Task: estimate the optB88-vdW//rev-vdW-DF2 result for (CH₃)₃CNH₂(ads) on CH₃-precovered Ru(0001) with a CH₃ areal density of 5.9 × 10^14 cm⁻² (1.02 nm² cell) (remark: the same calculation in rev-vdW-DF2 missed its lab check on clean surfaces).
Answer: adsorption energy E_ads (negative = bound) -0.90 eV and E_ads − E_ads(clean surface), positive if weaker 0.59 eV

Q: What does rev-vdW-DF2 give for Ir(EtCp)(CO)2 adsorbed on Ir(111) precovered with 5.6 NH per nm² (1.61 nm² cell) (remark: this method missed its lab check on clean surfaces; the layer rearranges into a higher form than its reference, and a lower one may exist; an adsorbate's ring lies on the surface, and has nearly left its metal; the layer has a lower arrangement that the search missed; the search may have missed a lower arrangement of the layer)?
A: The adsorption energy E_ads (negative = bound) is -2.64 eV and the E_ads − E_ads(clean surface), positive if weaker is 0.99 eV.